Computed values

We ran r²SCAN on Cr2(CN2)3 in R-3c (at 300 K) and found that its median mean free path of heat-carrying phonons is 75 nm, its median heat-carrier speed is 3.7 km s⁻¹ and its median heat-carrier lifetime is 17 ps.
When a rubidium interstitial in RbLiMoO4 in No. 9 (in the growth that favours it most) is calculated with r2SCAN with HSE06 band edges (remark: further charges may be stable), the formation energy with the Fermi level at midgap is -0.67 eV.
We ran r²SCAN on Sr3PdIrO6 in No. 15 and found that its electric field gradient (EFG) Vzz at iridium nuclei is -25.3 ×10²¹ V/m², its ηQ(Ir) is 0.78, its abs(CQ) for Ir is 500 MHz and its highest ν_NQR(Ir) is 274 MHz.
When Ni5Pd4 in No. 139 is calculated with r2SCAN + SOC, the MCA constant is 0.34 MJ/m³, the magneto-crystalline anisotropy energy E_MCA is 0.049 meV per magnetic atom, the anisotropy field is 1.5 T, the dimensionless magnetic hardness (κ) is 1.17 and the upper limit of the energy product is 63 kJ/m³.
We ran r2SCAN + SOC on Y2Mg2Fe in No. 139 and found that its local orbital moment on Y for spin quantisation along the c axis is -0.006 μB.
When the 193Ir Mössbauer spectrum of Sr5IrAg in No. 15 is calculated with r²SCAN, the Ir Mössbauer ΔEQ is -0.67 mm/s, the electric field gradient (EFG) Vzz at iridium nuclei is -3.82 ×10²¹ V/m² and the ηQ(Ir) is 0.96.
When BiFeIO6 in No. 163 is calculated with r2SCAN shifted to the HSE06 gap, the direct-transition absorption coefficient α(589 nm) is 14 per μm.
We ran r²SCAN on CaHgPb in No. 194 and found that its electric field gradient (EFG) Vzz at mercury nuclei is 22.7 ×10²¹ V/m² and its ηQ(Hg) is 0.00.
We ran r²SCAN on IrCdTlH6 in P312 and found that its electric field gradient (EFG) Vzz at iridium nuclei is -2.02 ×10²¹ V/m², its ηQ(Ir) is 0.00, its abs(CQ) for Ir is 40.0 MHz and its highest ν_NQR(Ir) is 20.0 MHz.
When Cr3RhIr4 in I4/mmm is calculated with r2SCAN + SOC, the local orbital moment on Ir for spin quantisation along the c axis is 0.054 μB and the m_orb(Ir) for M ∥ a is 0.046 μB.
When a neutral Cd vacancy in Ag2CdSiSe4 in I-42m (Cd-rich) is calculated with r2SCAN+rVV10 (remark: ends as Ag on Cd's site beside a vacancy of Ag), the E_form is 1.86 eV.
When UTaB4 in No. 191 is calculated with r²SCAN, the ε′(633 nm) is 0.38.
When Ba4AgInO in No. 63 is calculated with r²SCAN, the electric field gradient (EFG) Vzz at silver nuclei is -7.01 ×10²¹ V/m², the ηQ(Ag) is 0.24, the electric field gradient (EFG) Vzz at indium nuclei is 4.34 ×10²¹ V/m², the ηQ(In) is 0.67, the abs(CQ) for In is 80.9 MHz and the highest ν_NQR(In) is 13.0 MHz.
We ran r²SCAN on SrLaPd in No. 12 and found that its abs(CQ) for La is 16.9 MHz, its highest ν_NQR(La) is 3.42 MHz, its electric field gradient (EFG) Vzz at palladium nuclei is -5.92 ×10²¹ V/m², its ηQ(Pd) is 0.38, its abs(CQ) for Pd is 94.5 MHz and its highest ν_NQR(Pd) is 27.6 MHz.
When Fe2Sc2O7 in No. 227 is calculated with r²SCAN, the paramagnetic Curie–Weiss temperature is -183 K.
We ran r2SCAN+rVV10 on La4C2S in C2/m and found that its formation energy per atom is -0.86 eV/atom.
When I-42d CdSnAs2(110) on top of Fm-3m PbSe(110) is calculated with r2SCAN+rVV10 with HSE06 band edges, the CBO (CdSnAs2 relative to PbSe) is -0.03 eV.
We ran r2SCAN + SOC on Co2RhPd in No. 123 and found that its MCA constant is 0.74 MJ/m³, its magneto-crystalline anisotropy energy E_MCA is 0.12 meV per magnetic atom, its anisotropy field is 1.5 T, its dimensionless magnetic hardness (κ) is 0.78 and its upper limit of the energy product is 303 kJ/m³.
When VCrFeSi in No. 216 is calculated with r²SCAN, the magnon stiffness constant D is 1570 meV Å² and the exchange stiffness is 14 pJ/m.
We ran r²SCAN on MnGe2 in I4/mcm (remark: With all its spins parallel, the crystal lies 18 meV per spin above this order in r2SCAN, which is far more than in the model. So its spins don't follow the model, and none of these values can be relied on) and found that its paramagnetic Curie–Weiss temperature is 267 K.
When AgV3O8 in No. 11 is calculated with HSE06 + SOC, the intrinsic thermopower at 900 K with a scattering rate proportional to the density of states is -1152 μV K⁻¹.
When Sc5Pt4Au in No. 123 is calculated with r²SCAN, the electric field gradient (EFG) Vzz at gold nuclei is 5.12 ×10²¹ V/m², the ηQ(Au) is 0.00, the abs(CQ) for Au is 67.7 MHz and the highest ν_NQR(Au) is 33.8 MHz.
We ran r²SCAN on the 197Au Mössbauer spectrum of NiCu9Au2 in No. 2 and found that its Au Mössbauer ΔEQ is 0.79 mm/s, its electric field gradient (EFG) Vzz at gold nuclei is 7.36 ×10²¹ V/m² and its ηQ(Au) is 0.18.
When Y3Au2Zn4 in No. 12 is calculated with r²SCAN, the electric field gradient (EFG) Vzz at gold nuclei is 39.9 ×10²¹ V/m², the ηQ(Au) is 0.01, the abs(CQ) for Au is 528 MHz and the highest ν_NQR(Au) is 264 MHz.